First-principles data

According to r²SCAN, AgSbSO$_{2}$F$_{6}$ (P2$_{1}$/c) has a hole mass (along b) of 15 m_e, a hole mass (at 5° from a) of 21 m_e and a hole mass (at 5° from the normal to the ab plane) of 39 m_e.
At the r²SCAN shifted to the HSE06 gap level, KSbNO$_{3}$F$_{3}$ (Pbca) shows a refractive index at long wavelengths of 1.63, an electronic permittivity of 2.67, a refractive index at 589 nm of 1.66, a birefringence at long wavelengths of 0.021, a birefringence at 589 nm of 0.026 and a Abbe number of 31.
According to r²SCAN, ZnMnCr (Imm2) has a mean Bader charge (Cr) of 0.35 e, a mean Bader charge (Mn) of 0.13 e and a mean Bader charge (Zn) of -0.48 e.
According to r²SCAN, RuHf$_{6}$Si$_{2}$ (P$\bar{6}$2m) has a resistivity times mean free path along worst axis of 21.9 ×10⁻¹⁶ Ω m².
At the r²SCAN level, lithium aluminum hexahydride (P2$_{1}$/c) shows a nearest neighbours (Al–H) of 1.72 Å and a nearest neighbours (Li–H) of 1.86 Å.
At the r²SCAN level, Y2CuAl8 (P4/mmm) shows an absorption of a small sphere in water (400 to 700 nm) of 9.4 μm²/μm³ and an absorption of a small sphere in water (700 to 1350 nm) of 5.5 μm²/μm³.
At the r²SCAN level, Sc2CrHfS6 (R3) shows a largest spin moment within a sphere of 3.30 μB.
At the r²SCAN level, AlCaGe (Pnma) shows a quadrupole coupling size (Al) of 3.09 MHz, a highest NQR line (Al) of 0.894 MHz, a field gradient Vzz (Ge) of 8.01 ×10²¹ V/m², a field gradient's asymmetry (Ge) of 0.21, a quadrupole coupling size (Ge) of 37.9 MHz and a highest NQR line (Ge) of 6.30 MHz.
At the r²SCAN level, Au$_{9}$Mg$_{2}$ (C2/m) shows a mean interband ε2 from 800 to 2500 nm of 47.
According to r²SCAN+rVV10 shifted to the HSE06 gap, InPSe2S2 (P1, no. 1) has a refractive index at 589 nm (at 40° from c) of 2.58, a refractive index at 589 nm (at 38° from a) of 2.67 and a refractive index at 589 nm (at 53° from b) of 2.72.
At the r²SCAN level, TaRhAuZn (P4mm) shows a formation energy of -0.36 eV per atom.
At the r²SCAN+rVV10 level, SnBr$_{4}$·5H$_{2}$O (C2/c) shows a bulk over shear modulus of 2.20, a longitudinal sound speed of 2.96 km/s, a transverse sound speed of 1.57 km/s, a mean sound speed of 1.76 km/s, a Debye temperature of 221 K and a minimum lattice thermal conductivity of 0.60 W/(m K).